First-principles data

crystal  symmetry  case  functional  remark  result
Fe₂Si  P-62m, #189  at 6 GPa  WC  -  density of states within about 0.2 eV of the Fermi level 0.890 states/eV per atom; spin polarisation near the Fermi level -18.36 %; largest spin moment on one atom 1.770 μB
W₂Ru₃Ni  Cm, #8  -2.4% biaxial strain in the (100) plane  r2SCAN+SOC  -  density of states within about 0.2 eV of the Fermi level 0.951 states/eV per atom
SrCuO2  Cmcm  -  GGA-PBEsol  -  density of states within about 0.2 eV of the Fermi level 0.731 states/eV per atom; spin polarisation near the Fermi level -0.85 %; largest spin moment on one atom 0.086 μB
UPtSn  F-43m, #216  -  HSE  -  density of states within about 0.2 eV of the Fermi level 1.268 states/eV per atom; spin polarisation near the Fermi level 74.73 %; largest spin moment on one atom 2.139 μB
V₆NiGa  Pm-3, #200  on the lattice of Mo6NiGa  GGA-PBEsol  -  density of states within about 0.2 eV of the Fermi level 1.664 states/eV per atom; spin polarisation near the Fermi level 16.03 %; largest spin moment on one atom 0.246 μB
PdNiSn2  P4mm  +1.5% biaxial strain in the (001) plane  GGA-PBEsol  -  density of states within about 0.2 eV of the Fermi level 0.383 states/eV per atom; mean Fermi velocity 6.037 10⁵ m/s; energy relative to the unstrained cell 4.921 meV/atom; mean in-plane stress, positive in tension 2.948 GPa
Ti4Mo  I4/m  +1.5% uniaxial strain along [100], other dimensions held  r²SCAN  -  density of states within about 0.2 eV of the Fermi level 1.473 states/eV per atom; energy relative to the unstrained cell 0.797 meV/atom; uniaxial stress, positive in tension 2.156 GPa
InPb2  I4/mmm  -  HSE  -  density of states within about 0.2 eV of the Fermi level 0.391 states/eV per atom
TiIr  P4/mmm, #123  -2.4% uniaxial strain along [001]  HSE12s+SOC  -  density of states within about 0.2 eV of the Fermi level 0.626 states/eV per atom; mean Fermi velocity 5.254 10⁵ m/s; uniaxial stress, positive in tension -6.723 GPa
AgCuNiSn  Pmmm, #47  on the lattice of AgCuPdSn  r²SCAN  -  density of states within about 0.2 eV of the Fermi level 0.476 states/eV per atom; mean Fermi velocity 6.786 10⁵ m/s; largest spin moment on one atom 0.000 μB
TiAu₈  I4/mmm, #139  -  GGA-PBEsol  -  density of states within about 0.2 eV of the Fermi level 0.727 states/eV per atom
Nb₈Cr  I4/mmm, #139  -  HSE  -  density of states within about 0.2 eV of the Fermi level 1.078 states/eV per atom
TiCu2Al  Fm-3m  -  TM  -  density of states within about 0.2 eV of the Fermi level 0.418 states/eV per atom; mean Fermi velocity 5.042 10⁵ m/s
Sc₃InO  Pm-3m, #221  -  LDA (VWN)  -  density of states within about 0.2 eV of the Fermi level 0.669 states/eV per atom
TiSnTaS₆  P3m1, #156  -  rVV10  -  density of states within about 0.2 eV of the Fermi level 0.339 states/eV per atom
HfPd₂NiGe₂  P-4m2, #115  -  LDA  -  density of states within about 0.2 eV of the Fermi level 0.694 states/eV per atom
CoIrHf₃Si₄  Cm, #8  -  GGA-PBEsol  -  density of states within about 0.2 eV of the Fermi level 0.523 states/eV per atom
Ti4W5  I4/mmm  +3.6% uniaxial strain along [100]  vdW-DF-cx  -  density of states within about 0.2 eV of the Fermi level 1.222 states/eV per atom
Ge₂Si₂C  Imm2, #44  -2.4% biaxial strain in the (100) plane  GFN1-xTB (tight binding)  -  density of states within about 0.2 eV of the Fermi level 0.096 states/eV per atom; energy relative to the unstrained cell 11.50 meV/atom; mean in-plane stress, positive in tension -4.218 GPa
Mn₃Si  Pm-3n, #223  -  GGA-PBEsol  doubtful  density of states within about 0.2 eV of the Fermi level 1.390 states/eV per atom
IrCo₃  Imm2, #44  -  AM05  -  density of states within about 0.2 eV of the Fermi level 1.114 states/eV per atom; mean Fermi velocity 2.725 10⁵ m/s; spin polarisation near the Fermi level -15.20 %; largest spin moment on one atom 1.637 μB
Ag₂NiAl₄  R-3m, #166  -  LDA  -  density of states within about 0.2 eV of the Fermi level 0.276 states/eV per atom
Mg₂Fe₂Ge₂N  C2/m, #12  -  MS-PBEl  -  density of states within about 0.2 eV of the Fermi level 0.447 states/eV per atom
SnMoSe₄  Cm, #8  at 4 GPa  HSE  -  density of states within about 0.2 eV of the Fermi level 0.260 states/eV per atom